{"compound": "monoclinic Ba2GeBi2", "space_group": "C2/m, monoclinic", "method": "DFT (PBEsol)", "cell volume per atom [Å³/atom]": 36.0}
{"compound": "YFe4Ge2", "system": "(100) film, about 7 Å thick, with Pb for the outermost Ge", "method": "AM05", "magnetic moment per atom [Bohr magnetons per atom]": 0.75}
{"compound": "tetragonal K2MgSnTe4(100) surface", "space_group": "I-42m, tetragonal", "system": "4.3 Å thick film", "method": "DFT (r2SCAN)", "EA [eV]": 3.70}
{"compound": "tetragonal CaPb4S5", "space_group": "I4/m, tetragonal", "system": "Ca_Pb^0 center, calculated in a cell of 40 atoms", "method": "DFT (r2SCAN)", "average outward displacement of the defect's nearest neighbors [Å]": -0.085, "maximum atomic displacement in the host lattice [Å]": 0.114}
{"compound": "Ag2MoBr6", "system": "neutral Mo-on-Ag antisite in a sheet, 36-atom cell", "method": "DFT (LDA)", "work function φ [eV]": 5.85}
{"compound": "triclinic RuP3(001) surface", "space_group": "P-1, triclinic", "system": "18.1 Å thick film", "method": "DFT (LDA)", "work function φ [eV]": 5.31}
{"compound": "tetragonal InSn3Te4", "space_group": "P4/mmm, tetragonal", "system": "V_Te^0 center (next to 6 Sn), calculated in a cell of 32 atoms", "method": "hybrid DFT (HSE06)", "density of states within about 0.4 eV of the Fermi energy [states/eV per atom]": 0.244}
{"compound": "trigonal Zr2Pd4ZnAl(10-10) surface", "space_group": "P-3m1, trigonal", "system": "3.7 Å thick film", "method": "DFT (PBEsol)", "work function φ [eV]": 4.00}
{"compound": "hexagonal Mg3BN3", "space_group": "P6_3/mmc, hexagonal", "system": "Cr_B center, 1 of 8 replaced", "method": "mBEEF", "substitutional energy [eV]": 4.13}
{"compound": "monoclinic Hf4SSe3Te4", "space_group": "Pm, monoclinic", "system": "S_Te^0 center (site 4 of 4), calculated in a cell of 24 atoms", "method": "r2SCAN+D3(BJ)", "average outward displacement of the defect's nearest neighbors [Å]": -0.083, "maximum atomic displacement in the host lattice [Å]": 0.093}
{"compound": "AuIn8Bi2", "space_group": "C2/m", "system": "(100) surface, 8.5 Å film", "method": "DFT (PBEsol)", "average nearest-neighbour interatomic distance [Å]": 2.953, "height difference between the highest and lowest nuclei in the film [Å]": 6.498, "minimum distance between any two atoms [Å]": 2.866}
{"compound": "tetragonal HfNb2Ga2(100) surface", "space_group": "P4/mbm, tetragonal", "system": "17.5 Å thick film", "method": "DFT (r2SCAN)", "density of states within about 0.2 eV of the Fermi energy [states/eV per atom]": 0.800}